First-principles data

Crystal & Symmetry & Case & Theory & Remark & Result & measured \\
\hline
rhombohedral In2Mg3Se6 & R3 & - & r2SCAN+rVV10 & - & κ_L along the highest-κ direction at 300 K (r2SCAN, BTE) 3.88 W m⁻¹ K⁻¹ & - \\
delta-Lu6O12U & - & temperature: 300, grain: 20, mass of: U, mass: 183.8 & Boltzmann equation in r2SCAN, with U's mass set to 183.8 & - & off-diagonal share of the phonon thermal conductivity at 300 K from r2SCAN Boltzmann transport with one atomic species assigned a different mass 9.37 %; relative weight of four-phonon processes in the scattering of heat-conducting phonons at 300 K after changing the mass of one atomic species (r2SCAN Boltzmann transport) 19.6 %; phonon MFP at 50% κ_L accumulation at 300 K from the r2SCAN BTE with the atomic mass of one element modified 61.7 nm; a-axis lattice thermal conductivity κ_lat at 300 K with mass substitution on one element (r2SCAN, phonon BTE) 4.33 W m⁻¹ K⁻¹; b-axis lattice thermal conductivity at 300 K (BTE, r2SCAN) with the atomic mass of one element changed 4.33 W m⁻¹ K⁻¹; κ_L along c at 300 K (r2SCAN BTE, mass of one atomic species changed) 5.78 W m⁻¹ K⁻¹ & - \\
TmCo2Ga3 & Cmcm & - & r2SCAN, for the best-conducting or the mean polarisation & above a zero of ε1 at 0.32 eV that is too damped to count & lowest plasmon energy for the most conductive or the average polarisation 14.99 eV & - \\
monoclinic LaMoN3 & C2/c & - & MPB, on r2SCAN with the gap of HSE06 & - & shortest wavelength with anomalous dispersion in a waveguide 697 nm & - \\
(210)-oriented tetragonal MnO6Sn2 surface & P42/mnm & - & r2SCAN meta-GGA & may be polar & surface formation energy 1.5 J/m² & - \\
CaCu2S2 & P-3m1 & - & DD-r2SCANH with spin-orbit coupling & - & difference between the lowest direct and fundamental band gaps (E_dir − E_g) in DD-r2SCANH 0.00 eV & - \\
fluorite O2Th & - & - & HSE06 hybrid DFT & - & calculated direct band gap 6.23 eV & band gap = 5.75 eV \\
(041)-oriented orthorhombic In2IrSr surface & Cmcm & - & r2SCAN meta-GGA & - & vacuum work function 3.3 eV & - \\
orthorhombic AsBr2Na5S4 & Amm2 & - & a fit to the RPA's screening (on r2SCAN's bands) & - & inverse range of the dielectric screening 1.16 Å⁻¹ & - \\
Ca3In2O6 & Pmc21 & - & Slack's formula on r2SCAN's elastic constants & - & κ_lat at 300 K from Slack's equation 3.0 W m⁻¹ K⁻¹ & - \\
tetragonal Cu3S4Si & I-42m & - & r2SCAN meta-GGA & - & density ρ 4.14 g/cm³; decomposition energy (negative if stable) -18 meV/atom; E_coh 4.05 eV per atom; electronic DOS g(E_F) 0.83 per eV per atom & - \\
orthorhombic CuHoPbSe3 & Pnma & - & r2SCAN+rVV10 & - & atomic volume 24 Å3/atom & - \\
monoclinic As5Sc6Te & C2/m & gap: HSE06, wavelength: 365, period: 100, width: 30, height: 150 & Meep, on PBEsol & - & ER of the wire-grid polarizer (WGP) at 365 nm 31.4 dB; pass-axis transmittance of the wire grid at 365 nm 65 % & - \\
orthorhombic La3Si2Zn & Pnma & - & r2SCAN+rVV10 & - & magnetization M 0.2 μB/atom & - \\
Y6Se2S & P21/c & - & r2SCAN meta-GGA & - & shear modulus 34 GPa; E 87 GPa & - \\
(10-1)-oriented monoclinic As2Sc5Se4 surface & C2/m & - & r2SCAN+rVV10 & - & vacuum work function 3.8 eV & - \\